Computed values

When Nb adatom on free-standing monovacancy graphene (one C atom missing) (where it lands) is calculated with r2SCAN+rVV10 (remark: this method missed its lab check), the distance of the atom from the monolayer mid-plane is 1.48 angstrom.
When one Bi atom on free-standing monolayer h-BN with a six-atom hole (one ring) whose 6 rim atoms each carry one H is calculated with RPBE on r2SCAN+rVV10 geometries (remark: not checked against measurements; assumes that the spin changes freely), the Eb for penetration through the sheet, from the landing site is 1.95 eV.
When an In atom (bonded to 5 O at 2.09 to 2.19 Å) in amorphous multicomponent oxide with In, Ga and Zn cations in a mole ratio of 4:2:3 (defect-free, quenched sample 3) is calculated with LAK on r2SCAN geometries (remark: such values missed their lab check, which had only other elements; a learned potential made the glass), the C_Q (e²qQ/h) of ¹¹⁵In is 124 MHz.
We ran transition-state theory on optB88-vdW//r2SCAN+rVV10 (no better than guessing on published processes) on the initial uptake of bis(ethylcyclopentadienyl)ruthenium after the inhibitor 2,2,6,6-tetramethyl-3,5-heptanedione (enol) (100 Pa; a layer with a one-molecule gap in each cell wherever it stays) on bare Ru(0001) versus amorphous Si3N4 with 4.3 NH2 and 4.3 NH per nm² (precursor at 10 Pa) (remark: r2SCAN+rVV10 missed its lab check on sticking probabilities; first steps on ideal surfaces, not a film's selectivity; one patch of a glass that a learned potential made; the limits are for a further step that takes 1 s or no time; the slab has a lower form; this approach missed its lab check on selectivity; uptake on Ru(0001) is rough; uptake on Si3N4 is rough) and found that its lower bound on the orders of magnitude by which uptake is faster on Ru(0001) than on Si3N4 at 150 °C is 0.0 and its upper limit of the log10 uptake-rate ratio Ru(0001)/Si3N4 at 150 °C is 23.8.